Computed values

- Sr4SbCl5 [Immm], on the lattice of Ba4SbCl5: PBEsol min. optical phonon freq. at Γ (imag. as negative) -55.52 cm⁻¹, average ε∞ 3.671, directionally averaged long-wavelength refractive index 1.916
- CV2 [P-3m1, trigonal], +1.8% shear deformation between [0001] and [1-100]: LDA min. optical phonon freq. at Γ (imag. as negative) 213.8 cm⁻¹
- HgBiP [R3m]: PBEsol min. optical phonon freq. at Γ (imag. as negative) 36.41 cm⁻¹
- Li6S2Se [I4/mmm]: PET-OMat-S (machine-learned potential) min. optical phonon freq. at Γ (imag. as negative) 115.3 cm⁻¹, directionally averaged lattice thermal conductivity κL at room temperature 6.208 W m-1 K-1, basal-plane (⊥ c) lattice thermal conductivity at room temperature 7.078 W m-1 K-1, lattice contribution to the c-axis thermal conductivity at room temperature 4.469 W m-1 K-1, average κL at room temperature (isotopically pure) 6.482 W m-1 K-1